First-principles data

Fe$_{14}$La$_{2}$B in P4$_{2}$/mnm, #136 was studied in r²SCAN, where its density ρ equals 7.43 g/cc, its E$_{hull}$ (compound itself excluded from the hull) equals 39 meV/atom, its cohesive energy E$_{c}$ equals 4.67 eV/atom and its density of states at the Fermi level equals 0.45 per eV per atom. Experiment gives it a density of 7.4 g/cm³.
ErB3C3 in No. 189 was studied in r2SCANh, where its density ρ equals 5.03 g/cc and its E$_{hull}$ (compound itself excluded from the hull) equals 55 meV/atom.
Pt$_{7}$Ni$_{3}$ in R-3m, #166 was studied in r²SCAN, where its density ρ equals 18.05 g/cc, its E$_{hull}$ (compound itself excluded from the hull) equals 46 meV/atom, its cohesive energy E$_{c}$ equals 5.44 eV/atom and its density of states at the Fermi level equals 0.89 per eV per atom.
Within r²SCAN, La$_{3}$CBi in Pnma, #62 is found to have a density ρ of 7.39 g/cc, an E$_{hull}$ (compound itself excluded from the hull) of 6 meV/atom, a cohesive energy E$_{c}$ of 5.00 eV/atom and a density of states at the Fermi level of 0.35 per eV per atom.
Within r²SCAN, RhGe in P21/c is found to have a density ρ of 9.66 g/cc, an E$_{hull}$ (compound itself excluded from the hull) of 101 meV/atom, a cohesive energy E$_{c}$ of 5.12 eV/atom and a density of states at the Fermi level of 0.20 per eV per atom. In the lab, RhGe (orthorhombic, Pnma) shows a density of 9.7 g/cm³.
Within r²SCAN, ordered Sr$_{0.8}$Ca$_{0.2}$O in P6$_{3}$/mmc, #194 is found to have a density ρ of 4.73 g/cc, an E$_{hull}$ (compound itself excluded from the hull) of 59 meV/atom and a cohesive energy E$_{c}$ of 5.30 eV/atom.
Within r2SCAN+rVV10, La$_{3}$NTe in Cmcm, #63 is found to have a density ρ of 6.99 g/cc, an E$_{hull}$ (compound itself excluded from the hull) of 36 meV/atom, a cohesive energy E$_{c}$ of 5.37 eV/atom and a density of states at the Fermi level of 0.64 per eV per atom.
Within r2SCAN+rVV10, CdF2·2H2O in C2221 is found to have a density ρ of 3.81 g/cc, an E$_{hull}$ (compound itself excluded from the hull) of 25 meV/atom and a cohesive energy E$_{c}$ of 3.55 eV/atom.
(H$_{3}$O)$_{8}$HgSn$_{3}$Cl$_{24}$·32H$_{2}$O in P-1, #2 was studied in r2SCAN+rVV10, where its density ρ equals 2.07 g/cc, its E$_{hull}$ (compound itself excluded from the hull) equals 7 meV/atom and its cohesive energy E$_{c}$ equals 3.38 eV/atom.
Ir2Te3Se3 in P21 was studied in r2SCAN+rVV10, where its density ρ equals 9.13 g/cc, its E$_{hull}$ (compound itself excluded from the hull) equals -12 meV/atom and its cohesive energy E$_{c}$ equals 4.14 eV/atom.
Within r²SCAN, BaBe3O4 in P6322 is found to have a density ρ of 4.39 g/cc, an E$_{hull}$ (compound itself excluded from the hull) of 9 meV/atom and a cohesive energy E$_{c}$ of 6.04 eV/atom.
Sc$_{6}$Tl$_{2}$Sb$_{3}$Te$_{6}$ in P-31m, #162 was studied in GGA-PBEsol, where its density ρ equals 6.06 g/cc, its E$_{hull}$ (compound itself excluded from the hull) equals 23 meV/atom and its density of states at the Fermi level equals 0.16 per eV per atom.